According to DFT-r2SCAN, an Si-site Sb substitution at the coincidence interface joining tetragonal MoSi₂(110) to N-terminated wurtzite AlN(0001̄) (one impurity atom per 0.71 nm², near-coincidence match of 4:9 surface cells, in-plane rotation 0.1°, misfit accommodated by straining AlN -2.8% and -3.1%) (remark: this method missed its lab check; an idealized interface, with no sites tried inside the AlN; may depend strongly on the coverage; the conductor would break within itself first; the fracture surfaces are metastable) has a Rice-Wang ΔW_sep per solute, solute retained on the cleaved MoSi₂ surface (< 0 embrittling) of -2.04 eV and an areal change in work of separation caused by the solute (negative if embrittling), solute on the MoSi₂ fracture surface of -0.46 J/m2.
According to DFT-PBEsol, Ru substituting for Co at the Σ9 (221)[1-10] symmetric tilt grain boundary in fluorite CoSi2 (one solute atom per 1.27 nm²) (remark: not checked against measurements; the fracture surfaces are metastable) has a Rice-Wang change in cleavage work per impurity atom (negative when embrittling), impurity left in place on cleavage of 0.25 eV.
According to RPBE, S at the coincidence interface of Ru(0001) with TiN(001) (one solute atom per 1.01 nm², matched at 16:11 surface cells, rotated by 4.3°, TiN strained by 3.1% and -0.2%) (remark: the same calculation in r2SCAN missed its lab check; an idealized interface, with no sites tried inside the TiN) has a Rice-Wang ΔW_sep per solute, solute retained on the cleaved Ru surface (< 0 embrittling) of -2.30 eV.
At the RPBE level, Mo substituting for Ni at the Σ5 (310)[001] symmetric tilt grain boundary in fluorite NiSi2 (one solute atom per 0.92 nm²) (remark: not checked against measurements; may depend strongly on the coverage; the fracture surfaces are metastable; the cut leaves faces that lie above the crystal's plain ones) shows a Rice-Wang ΔW_sep per solute, most favorable free-surface site on either side of the fracture (< 0 embrittling) of -0.07 eV.
According to RPBE, Al-on-Si substitution at the tetragonal-WSi₂(110)/3C-SiC(111) coincidence interface, Si-terminated on the SiC side (one impurity atom per 0.71 nm², near-coincidence match of 4:9 surface cells, in-plane rotation 0.2°, misfit accommodated by straining SiC -1.7% and -2.5%) (remark: the same calculation in r2SCAN missed its lab check; an idealized interface, with no sites tried inside the SiC; includes a transfer of charge that parted faces wouldn't have) has a Rice-Wang ΔW_sep per solute, solute retained on the cleaved SiC surface (< 0 embrittling) of -0.28 eV.
At the RPBE level, As solute at the Σ17 (530)[001] symmetrical tilt GB in bcc Mo (A = 0.87 nm² per solute) (remark: only its sign in r2SCAN was checked against measurements) shows a Rice-Wang ΔW_sep per solute, most favorable free-surface site on either side of the fracture (< 0 embrittling) of -2.30 eV.
According to RPBE, As substituting for Si at the metastable form of the coincidence interface of Si-terminated NiSi2(111) with N-terminated TiN(111) (one impurity atom per 0.88 nm², near-coincidence match of 7:12 surface cells, in-plane rotation 10.9°, misfit accommodated by straining TiN -2.8% and -2.8%) (remark: the same calculation in r2SCAN missed its lab check; an idealized interface, with no sites tried inside the TiN; the clean interface may be only metastable; the fracture surfaces are metastable; the conductor would break within itself first) has a Rice-Wang ΔW_sep per solute, solute retained on the cleaved NiSi₂ surface (< 0 embrittling) of -1.35 eV.
According to DFT-PBEsol, platinum solute at the Σ11[11̄0](113) symmetrical tilt grain boundary in face-centered cubic iridium (A = 0.86 nm² per solute) (remark: only its sign in r2SCAN was checked against measurements) has a Rice-Wang ΔW_sep per solute, most favorable free-surface site on either side of the fracture (< 0 embrittling) of -0.61 eV.